1. orthorhombic SrCuSn2 [Cmcm, no. 63]: SOGGA density of states within about 0.2 eV of the Fermi energy 0.337 states/eV per atom
2. PdAgZn2 [P4/mmm], Fe substituting for Pd, 1 in 8: GGA-PBEsol density of states within about 0.4 eV of the Fermi energy 0.349 states/eV per atom, spin polarization around the Fermi energy -7.94 %, net spin magnetic moment per cell 2.059 μ_B, largest on-site spin moment 2.269 μ_B
3. cinnabar-type cadmium telluride: WC calculated E_LUMO − E_HOMO 0.000 eV
4. HfWO4 [I41md], (110) surface, 7.2 Å film: HSE06 hybrid DFT (remark: doubtful: it includes the strain energy of another functional's geometry) surface energy 1.13 J m-2